Computed values

Ca2Ir2GaAl (C2/c, monoclinic), (001) slab, 8.3-Å-thick slab by GGA-PBEsol → E_vac − E_F 3.60 eV
HfRhSi (Pnma), (010) surface, 7.8 Å film by r2SCAN+SOC → E_vac − E_F 4.45 eV
Ni5SnAs2, film, in (001) orientation,, thickness ≈ 11 Å, indices referred to the ordered cell, P substituted for the outermost As by AM05 → E_vac − E_F 5.11 eV
RhPt (R-3m, rhombohedral), (10-11) slab, 9.4-Å-thick slab by rMS-RPBEl → E_vac − E_F 5.23 eV
TiRh8, film, in (110) orientation,, film thickness ~11 Å, {100}-oriented with respect to the parent cubic axes by HSE → E_vac − E_F 4.74 eV
TiNiCu2, film, in (001) orientation,, film thickness ca. 10 Å, Miller indices {001} in the underlying tetragonal lattice, Al substitution at the outermost Cu positions by optB86b-vdW → E_vac − E_F 3.42 eV
TaSnSe2 (P63/mmc), (11-20) surface, 5.1 Å film by HSE → E_vac − E_F 4.72 eV
Sc2Ni2Si (Immm), (100) surface, 3.9 Å film by HSE → E_vac − E_F 3.70 eV
CaAl4 (I4/mmm), (100) surface, 10.7 Å film by r2SCAN+D4 → E_vac − E_F 3.89 eV
TaMo2CN2 (P-6m2, hexagonal), (11-20) slab, 7.2-Å-thick slab by HSE → E_vac − E_F 4.58 eV
MnHfSb2 (P-3m1, trigonal), (10-10) slab, 13.7-Å-thick slab by BLYP → E_vac − E_F 4.22 eV
RuPtO4 (P21/c, monoclinic), (010) slab, 6.7-Å-thick slab by LDA → E_vac − E_F 6.43 eV
TaNbW2 (Fm-3m, cubic), (110) slab, 6.8-Å-thick slab by MS1 → E_vac − E_F 4.73 eV
CaPd4In2, film, in (100) orientation,, thickness ≈ 8 Å, indices referred to the ordered cell, Pb substituted for the outermost In by EV93 → E_vac − E_F 3.65 eV
ZrPtZnIn, (110) film, about 9 Å thick, with Cd for the outermost In by GGA-PBEsol → E_vac − E_F 4.38 eV
PdRhSe3 (R-3, rhombohedral), (10-10) slab, 7.3-Å-thick slab by optB88-vdW → E_vac − E_F 5.18 eV
La3Pt2NiIn3 (P-62m, hexagonal), (10-10) slab, 19.7-Å-thick slab by HSE → E_vac − E_F 2.77 eV
NbVB (I4/mmm, tetragonal), (100) slab, 4.9-Å-thick slab by r2SCAN+D3(BJ) → E_vac − E_F 4.03 eV
Pd4AuSn (C2/m), (010) surface, 7.9 Å film by LDA → E_vac − E_F 5.04 eV
Ti2Si (P63/mmc), (10-10) surface, 3.8 Å film by GGA-PBEsol → E_vac − E_F 4.00 eV
Sr2FeAuO6 (R-3, rhombohedral), (11-20) slab, 11.2-Å-thick slab by r²SCAN (remark: not the ground state; doubtful) → E_vac − E_F 6.06 eV
Zr6PtPd (I4/mmm, tetragonal), (100) slab, 4.7-Å-thick slab by HSE12s → E_vac − E_F 3.83 eV
MgScZr2, film, in (110) orientation,, thickness ≈ 9 Å, Zn substituted for the outermost Mg by GGA-PBEsol → E_vac − E_F 3.41 eV
Ta10W (C2/m), (001) surface, 12.3 Å film by r²SCAN → E_vac − E_F 3.92 eV